(2×1) Si0.5Ge0.5(100) with one chlorine atom chemisorbed on each atom of the surface dimers, etch step (*Si)2(*SiCl)GeCl + H(g) → (*Si)(*SiCl)GeHCl + *Si• (H• breaking the Ge-Si back bond, from the Ge side), reacting Ge (initial bonds Cl 2.16, Si 2.40, Si 2.41, Si 2.46 Å, 2.41 Å bond broken), 1.22 nm² cell area / r²SCAN+rVV10 (remark: one random arrangement of the alloy) / length of the new Ge-H bond in the product: 1.54 Å
slab of Ge(111) whose top-layer atoms are each capped with one H, etch step H(g) → H (on the site's neighbour Ge), with the surface's Ge-Ge parted (the first reaction of H• near the Ge-Ge back bond of (*Ge)3GeH), lateral cell size: 1.25 nm² / r²SCAN+rVV10 / length of the new Ge-H bond in the product: 1.55 Å